Computed values

With PBEsol, we obtain for BaCuGe (space group P-6m2) an in-plane ρ_0 × λ (⊥ c) of 11.78 10⁻¹⁶ Ω m².
With MACE-MPA-0 (machine-learned potential), we obtain for Ti4GaB2S (space group P-6m2) a C44 of 98.59 GPa, a ν_VRH of 0.247, a v_L (polycrystal) of 7.173 km/s, a transverse wave speed c_T in a polycrystalline solid of 4.157 km/s and a Debye temperature from elastic constants of 571.7 K.
With r2SCAN, we obtain for YCu3As2 (space group P-3m1) a DOS near E_F (about ±0.2 eV) of 0.054 states/eV per atom.
Calculations on CuGaC4PN3 (space group R3m) with LDA (remark: doubtful) yield a hole effective mass (harmonic mean over directions) of 2.752 mₑ.
Calculations on SnPt2Se6 (space group P-3m1) (+0.5% biaxial strain in the (0001) plane) with r2SCAN+D3(BJ) yield a lattice strain Δd/d_0 of the (0001) planes of -0.883 %.
Calculations on YScIn2N4 (space group P2/m) with mBEEF yield a computed minimum vertical band gap of 2.518 eV.
With LDA, we obtain for CsNaZn2P2 (space group P4mm) a K_0 of 31 GPa.
Calculations on VRu2 (space group Immm) (on the lattice of VNi2) with r2SCAN yield a minimum optical phonon frequency ω_min at the Γ point (imaginary modes negative) of 141.8 cm^-1.